Simulation summary

1. RaThF6 in #166: r2SCAN+rVV10 net magnetic moment 0.00 μB/atom